First-principles data

crystal, system, method, remark, ΔETS relative to the clean surface (gas-phase reference for both) [eV]
the reaction CH3OH* → CH3* + OH* on Mo(321) precovered with 1.2 PhEt per nm², "1.67 nm² cell, PhEt: ethylbenzene", optB88-vdW//rev-vdW-DF2, the same calculation in rev-vdW-DF2 missed its lab check on clean surfaces' barriers; the clean surface's cell may differ in width, 0.14
reaction N2H4* → 2 NH2* on Ru(10-15) precovered with 2.4 Me-amd per nm², "1.69 nm² cell, Me-amd: N,N'-dimethylacetamidinate", rev-vdW-DF2, this method missed its lab check on clean surfaces' barriers; the clean surface's cell may differ in width, 0.64
Ir(CH₂CHCH₂)(CO)₃* → Ir(CH₂CHCH)(CO)₃* + H* on Ir(211) precovered with 5.5 H/nm², surface cell area 1.82 nm², r2SCAN+rVV10//rev-vdW-DF2, the same calculation in rev-vdW-DF2 missed its lab check on clean surfaces' barriers; it binds differently on the clean surface, 0.70
elementary step *CH₃CH(CH₃)OH → *CH₃CH(CH₃)O + *H on Rh(111) in the presence of 1.9 adsorbed MeCp per nm², surface cell area 1.57 nm², r2SCAN+rVV10//rev-vdW-DF2, the same calculation in rev-vdW-DF2 missed its lab check on clean surfaces' barriers; the slab's lower magnetic state isn't used; it binds differently on the clean surface; the clean surface's cell may differ in width, -0.02
"Si₂H₆* → SiH₃SiH₂* + H* step on Co/Si-terminated CoSi(100) carrying 0.6 preadsorbed 1,4-diisopropyl-1,4-diazabutadiene (iPr-dad) ligands per nm²", "1.56 nm² cell, iPr-dad: 1,4-diisopropyl-1,4-diazabutadiene", r2SCAN+rVV10//rev-vdW-DF2, the same calculation in rev-vdW-DF2 missed its lab check on clean surfaces' barriers; the slab's lower magnetic state isn't used; the clean surface's value is doubtful; the clean surface's cell may differ in width, -0.01